DFT results

DFT-PBEsol gives LaPdAgSn₂ [#129] a C33 of 125.7 GPa, a C44 of 33.38 GPa, a Poisson's ratio from the Hill-averaged bulk and shear moduli of 0.350, a speed of sound (longitudinal, polycrystalline) of 3.937 km s⁻¹, a v_t (polycrystal) of 1.889 km s⁻¹ and a Debye temperature from elastic constants of 222.8 K.

DFT-r2SCAN gives Ti₄AgZn [#123] a C33 of 146.5 GPa, a C44 of 101.8 GPa, a Poisson's ratio from the Hill-averaged bulk and shear moduli of 0.290, a speed of sound (longitudinal, polycrystalline) of 5.754 km s⁻¹, a v_t (polycrystal) of 3.131 km s⁻¹ and a Debye temperature from elastic constants of 407.8 K.

DFT-PBEsol predicts that Pd₄Ag₅ [#139] has a C33 of 189.4 GPa, a C44 of 73.82 GPa, a Poisson's ratio from the Hill-averaged bulk and shear moduli of 0.351, a speed of sound (longitudinal, polycrystalline) of 4.390 km s⁻¹, a v_t (polycrystal) of 2.101 km s⁻¹ and a Debye temperature from elastic constants of 281.3 K.

DFT-PBEsol gives KAuCl₂ [#194] a C33 of 24.86 GPa, a C44 of 0.88 GPa, a Poisson's ratio from the Hill-averaged bulk and shear moduli of 0.427, a speed of sound (longitudinal, polycrystalline) of 1.980 km s⁻¹, a v_t (polycrystal) of 0.706 km s⁻¹ and a Debye temperature from elastic constants of 71.40 K.

DFT-PBEsol predicts that MgIr2Zn6 [R-3m] has a C33 of 296.1 GPa, a C44 of 54.86 GPa, a Poisson's ratio from the Hill-averaged bulk and shear moduli of 0.305, a speed of sound (longitudinal, polycrystalline) of 4.735 km s⁻¹, a v_t (polycrystal) of 2.506 km s⁻¹ and a Debye temperature from elastic constants of 347.9 K.

rVV10 predicts that Ti₂PSe₂ [#166] has a C33 of 65.09 GPa, a C44 of 17.41 GPa and a Poisson's ratio from the Hill-averaged bulk and shear moduli of 0.260.

DFT-PBEsol predicts that CaZn₄Si₃ [#123] has a C33 of 117.3 GPa, a C44 of 44.52 GPa and a Poisson's ratio from the Hill-averaged bulk and shear moduli of 0.338.

rVV10 gives Sb₂S₂Te [#160] a C33 of 46.26 GPa, a C44 of 21.95 GPa and a Poisson's ratio from the Hill-averaged bulk and shear moduli of 0.266.

DFT-PBEsol gives Sc₄Zn₃Al [#166] a C33 of 191.5 GPa, a C44 of 43.11 GPa, a Poisson's ratio from the Hill-averaged bulk and shear moduli of 0.253, a speed of sound (longitudinal, polycrystalline) of 5.688 km s⁻¹, a v_t (polycrystal) of 3.271 km s⁻¹ and a Debye temperature from elastic constants of 411.0 K.

DFT-PBEsol gives HfNi₂Si₂ [#129] a C33 of 234.9 GPa, a C44 of 94.43 GPa, a Poisson's ratio from the Hill-averaged bulk and shear moduli of 0.334, a speed of sound (longitudinal, polycrystalline) of 5.705 km s⁻¹, a v_t (polycrystal) of 2.846 km s⁻¹ and a Debye temperature from elastic constants of 402.3 K.

DFT-r2SCAN predicts that TiNi₄ [#87] has a C33 of 266.4 GPa, a C44 of 111.6 GPa, a Poisson's ratio from the Hill-averaged bulk and shear moduli of 0.344, a speed of sound (longitudinal, polycrystalline) of 6.086 km s⁻¹, a v_t (polycrystal) of 2.965 km s⁻¹ and a Debye temperature from elastic constants of 442.1 K.

DFT-PBEsol predicts that CaScPt₂Ga₂ [#164] has a C33 of 75.34 GPa, a C44 of 27.17 GPa, a Poisson's ratio from the Hill-averaged bulk and shear moduli of 0.326, a speed of sound (longitudinal, polycrystalline) of 3.783 km s⁻¹, a v_t (polycrystal) of 1.922 km s⁻¹ and a Debye temperature from elastic constants of 241.0 K.

DFT-PBEsol predicts that ZrNb₃CN₃ [#156] has a C33 of 601.6 GPa, a C44 of 137.1 GPa, a Poisson's ratio from the Hill-averaged bulk and shear moduli of 0.274, a speed of sound (longitudinal, polycrystalline) of 8.110 km s⁻¹, a v_t (polycrystal) of 4.522 km s⁻¹ and a Debye temperature from elastic constants of 676.7 K.

DFT-PBEsol predicts that ordered Ta₀.₃₇₅Nb₀.₆₂₅ [#123] has a C33 of 275.7 GPa, a C44 of 39.47 GPa, a Poisson's ratio from the Hill-averaged bulk and shear moduli of 0.385, a speed of sound (longitudinal, polycrystalline) of 4.630 km s⁻¹, a v_t (polycrystal) of 2.003 km s⁻¹ and a Debye temperature from elastic constants of 259.1 K.

Experimentally, AlAs (F-43m) has a longitudinal speed of sound of 5.7 km/s (approximate, derived from GaAs/AlAs superlattice line frequencies with elastic model, along growth axis, Raman folded acoustic phonons). Experimentally, AlAs (sphalerite, F-43m) has a Debye temperature of 417 K. Experimentally, AlAs (zincblende, F-43m) has a Poisson's ratio of 0.3. DFT-PBEsol gives wurtzite AlAs [#186] a C33 of 147.1 GPa, a C44 of 31.05 GPa, a Poisson's ratio from the Hill-averaged bulk and shear moduli of 0.276, a speed of sound (longitudinal, polycrystalline) of 5.764 km s⁻¹, a v_t (polycrystal) of 3.208 km s⁻¹ and a Debye temperature from elastic constants of 374.8 K.

DFT-PBEsol gives Nb₄Ir₅Zn [#123] a C33 of 381.7 GPa, a C44 of 144.2 GPa, a Poisson's ratio from the Hill-averaged bulk and shear moduli of 0.319, a speed of sound (longitudinal, polycrystalline) of 5.209 km s⁻¹, a v_t (polycrystal) of 2.687 km s⁻¹ and a Debye temperature from elastic constants of 361.9 K.

DFT-PBEsol gives SnGe₈C [#160] a C33 of 155.7 GPa, a C44 of 38.99 GPa, a Poisson's ratio from the Hill-averaged bulk and shear moduli of 0.263, a Vickers hardness predicted by an empirical model of 5.952 GPa, a speed of sound (longitudinal, polycrystalline) of 4.743 km s⁻¹ and a v_t (polycrystal) of 2.691 km s⁻¹.

DFT-PBEsol gives Mg5LaY2 [I4/mmm] a C33 of 58.17 GPa, a C44 of 39.68 GPa, a Poisson's ratio from the Hill-averaged bulk and shear moduli of 0.249, a speed of sound (longitudinal, polycrystalline) of 4.617 km s⁻¹, a v_t (polycrystal) of 2.670 km s⁻¹ and a Debye temperature from elastic constants of 296.9 K.

DFT-PBEsol gives HfZr3Pd2 [P4mm] a C33 of 164.1 GPa, a C44 of 71.19 GPa, a Poisson's ratio from the Hill-averaged bulk and shear moduli of 0.325, a speed of sound (longitudinal, polycrystalline) of 4.712 km s⁻¹, a v_t (polycrystal) of 2.399 km s⁻¹ and a Debye temperature from elastic constants of 298.5 K.

rVV10 predicts that Sn₂BiSb₃Te₈ [#160] has a C33 of 46.29 GPa, a C44 of 29.17 GPa and a Poisson's ratio from the Hill-averaged bulk and shear moduli of 0.248.

DFT-PBEsol predicts that BaPdSbO₆ [#149] has a C33 of 105.8 GPa, a C44 of 33.02 GPa, a Poisson's ratio from the Hill-averaged bulk and shear moduli of 0.332, a speed of sound (longitudinal, polycrystalline) of 5.004 km s⁻¹, a v_t (polycrystal) of 2.509 km s⁻¹ and a Debye temperature from elastic constants of 337.3 K.

DFT-PBEsol gives PtAgCu₂ [#166] a C33 of 274.0 GPa, a C44 of 47.87 GPa, a Poisson's ratio from the Hill-averaged bulk and shear moduli of 0.340, a speed of sound (longitudinal, polycrystalline) of 4.495 km s⁻¹, a v_t (polycrystal) of 2.213 km s⁻¹ and a Debye temperature from elastic constants of 308.8 K.

DFT-PBEsol gives HfTa₂MoC₃ [#160] a C33 of 534.2 GPa, a C44 of 137.1 GPa, a Poisson's ratio from the Hill-averaged bulk and shear moduli of 0.270, a speed of sound (longitudinal, polycrystalline) of 6.125 km s⁻¹, a v_t (polycrystal) of 3.437 km s⁻¹ and a Debye temperature from elastic constants of 495.4 K.

DFT-PBEsol gives CaY₂Ag₆ [#191] a C33 of 71.30 GPa, a C44 of 23.55 GPa, a Poisson's ratio from the Hill-averaged bulk and shear moduli of 0.356, a speed of sound (longitudinal, polycrystalline) of 3.629 km s⁻¹, a v_t (polycrystal) of 1.714 km s⁻¹ and a Debye temperature from elastic constants of 207.0 K.